We ran r²SCANh on GeH6NiO6 [P21, monoclinic] and found that its theoretical least direct gap is 5.15 eV, its theoretical band gap with spin-orbit coupling is 5.09 eV, its density is 3.88 g/cm³ and its energy above competing phases is -12 meV/atom. We ran r²SCAN+rVV10 on Ag4WS5 [I-4] and found that its magnetic moment is 0.00 μB per atom. We ran r²SCAN on Cs2Rb3Sr2Ta2O8F3 [C2] and found that its density is 4.26 g/cm³, its energy above competing phases is 27 meV/atom and its cohesive energy is 5.35 eV/atom. When H(i) in Bi3O7V [P-1, triclinic] is calculated with derived from HSE06, and from the study of a defect (r²SCAN, against HSE06's band edges), the formation energy of H⁺ at hydrogen's donor level is 1.21 eV. When Al3Sr(11-24) surface [P63/mmc, hexagonal] is calculated with r²SCAN, the work function is 3.28 eV. We ran GGA-PBEsol on CTi3(10-13) surface [P-6m2, hexagonal] and found that its surface energy is 2.44 J/m². When B16OsV15 [Pm, monoclinic] is calculated with r²SCAN, the shear modulus is 240 GPa and the Young's modulus is 566 GPa. We ran r²SCAN+rVV10 on ordered AlSb0.5P0.5 [P-4m2, tetragonal] and found that its magnetic moment is 0.00 μB per atom. We ran r²SCAN on MnFeAs [F-43m] and found that its density is 6.95 g/cm³, its energy above competing phases is 216 meV/atom, its cohesive energy is 3.67 eV/atom and its states at Fermi level is 0.19 per eV per atom. We ran HSE on B2HfO5 [C2/c, monoclinic] and found that its theoretical band gap is 6.56 eV. When YScS3 [Pnma] is calculated with r²SCAN+rVV10, the formation energy is -2.33 eV per atom. We ran HSE on Cr2O9Ti2V2 [P-3c1, trigonal] and found that its theoretical least direct gap is 1.45 eV, its density is 4.94 g/cm³ and its energy above competing phases is 35 meV/atom. When KLa2PTe2 [P-3m1, trigonal] is calculated with HSE, the theoretical least direct gap is 1.70 eV and the theoretical band gap with spin-orbit coupling is 0.92 eV. When AsGaO8Zr2 [I-4, tetragonal] is calculated with r²SCAN, the formation energy is -2.70 eV per atom. We ran r²SCAN on gamma-titanium aluminide (remark: the magnetic order is undecided) and found that its largest atomic moment is 0.36 μB, its magnetisation is 0.00 T, its size of the spin polarisation at Fermi level is 0.00 % and its lead of parallel spins over the best other order is -1 meV per magnetic atom. We ran the study of doping limits (r²SCAN, against HSE06's band edges) on MgSe3Zn2 [Cmc21, orthorhombic] and found that its p-type doping limit above the valence-band top is -0.17 eV, its n-type doping limit below the conduction-band bottom is -0.02 eV and its higher doping limit is -0.02 eV. We ran GGA-PBEsol on magnesium tellurite [Pnma, orthorhombic] and found that its volume is 11.9 Å³ per atom. When Ge3Nb5Ni(0001) surface [P63/mcm, hexagonal] is calculated with r²SCAN, the surface energy is 2.01 J/m². We ran r²SCAN on Mo6N2PtZn3 [R32, rhombohedral] and found that its formation energy is -0.30 eV per atom. When BCa8Mn15P15Si [P1, triclinic] is calculated with r²SCAN, the density is 3.57 g/cm³, the energy above competing phases is 85 meV/atom and the cohesive energy is 4.04 eV/atom. We ran r²SCANh on O48Sb2Sn17Ti5 [C2, monoclinic] and found that its formation energy is -2.11 eV per atom. We ran r²SCAN on the (10-11) surface of K7NaSn8O12 [R32] and found that its surface energy is 0.51 J/m². We ran r²SCAN+D4 on ClLuSe(001) surface [Pmmn, orthorhombic] and found that its surface energy is 0.09 J/m². We ran r²SCAN on F5KSi(0001) surface [R3m, rhombohedral] and found that its surface energy is 0.03 J/m². We ran GGA-PBEsol on BeNi2Ta(10-13) surface [P63/mmc, hexagonal] (non-spin-polarized) and found that its surface energy is 2.76 J/m². We ran r²SCAN on C9Ca2La2Mg [Pn-3m, cubic] and found that its density is 4.00 g/cm³, its energy above competing phases is 39 meV/atom and its cohesive energy is 6.09 eV/atom. We ran r²SCAN+rVV10 on Mg3CH3Br5 [P31m, trigonal] and found that its density is 3.53 g/cm³, its energy above competing phases is 56 meV/atom and its cohesive energy is 3.40 eV/atom. We ran r²SCAN+rVV10 on BrCdCl [Pnma, orthorhombic] and found that its magnetic moment is 0.00 μB per atom. When chromium metal [Im-3m, cubic] is calculated with r²SCAN, the largest atomic moment is 2.51 μB, the magnetisation is 0.00 T, the size of the spin polarisation at Fermi level is 0.00 % and the lead of parallel spins over the best other order is -260.3 meV per magnetic atom. When it is measured, the ordered moment is 0.59 μB (bcc, for Cr, antiferromagnetic, bulk). When MoN7Ta6(11-20) surface [P-6, hexagonal] is calculated with r²SCAN, the surface energy is 2.89 J/m². When Li3Mg6TiTaO12 [F222] is calculated with r²SCAN, the formation energy is -2.90 eV per atom. When the (010) surface of CuBeGaSeS2 [Cc] (slab: large) is calculated with the study of adsorption in HSE06 (starting from r²SCAN+rVV10's structures), the adsorption energy of CO by HSE06 is -0.55 eV.